Calculations on C1 Hf2 N3 Ti2 (P4mm, No. 99) with revTPSS yield a DOS near E_F (about ±0.2 eV) of 0.325 states/eV per atom. With GGA-PBEsol, we obtain for NbRuNiAl (I-4m2) (at 2 GPa) a V/N of 14 A^3/atom. Calculations on Ga1 N1 Ti2 (R3m, No. 160) (with the lattice vectors of Ti2AlN) with HSE06 yield a calculated VBM–CBM gap of 0.0 eV. With GGA-PBEsol, we obtain for HfBe2 (P6/mmm) a lowest zone-center optical phonon frequency (negative if imaginary) of 369.0 1/cm. With rVV10, we obtain for Co1 I1 Te1 (Pmmn, No. 59) (uniaxial strain ∥ [100]: +2.4%, transverse dimensions constant) a DOS near E_F (about ±0.2 eV) of 0.513 states/eV per atom, a strain energy E_s of 5.403 meV atom⁻¹ and a σ_uniaxial (tensile > 0) of 2.605 GPa. Calculations on Cd1 Te2 Zn1 (R3m, No. 160) with HISS yield a calculated lowest direct bandgap of 2.041 eV. With r2SCAN+D4, we obtain for Br1 Lu3 O4 (P4/mmm, No. 123) a conduction-band effective mass of 0.37 mₑ. With PET-OMat-S (machine-learned potential), we obtain for Mn1 Pt2 (Immm, No. 71) (remark: not the ground state) a Hill-averaged shear modulus G_H of 60.77 GPa, a modulus of elasticity (Hill average) of 157.0 GPa, a polycrystalline Poisson's ratio ν (Hill average) of 0.291, a longitudinal sound speed in the polycrystalline material of 3.546 km/s, a S-wave velocity of the polycrystalline material of 1.924 km/s and a θ_D^el of 259.1 K. With GGA-PBEsol, we obtain for Br1 F2 Rb1 (R-3m, No. 166) (-2.25% (0001) biaxial strain) a lowest zone-center optical phonon frequency (negative if imaginary) of 71.70 1/cm, a relative permittivity ε_r (electronic contribution, averaged over directions) of 2.199, a directionally averaged long-wavelength refractive index of 1.483 and an optical birefringence (extraordinary minus ordinary) of 0.203. With LDA (VWN), we obtain for 2H-WTe2 (P63/mmc) (+1.6% biaxial strain in the (0001) plane) a calculated lowest direct bandgap of 0.817 eV. With MS2, we obtain for Al2 O5 Zr1 (Cmcm, No. 63) (+0.5% (001) biaxial strain) a calculated lowest direct bandgap of 5.313 eV. With r²SCAN, we obtain for As1 Mg1 P1 Sn1 (Cc, No. 9) a m_h* (harmonic average over directions) of 0.255 mₑ and a highest phonon frequency at q = 0 for the cell used in the calculation of 351.7 1/cm.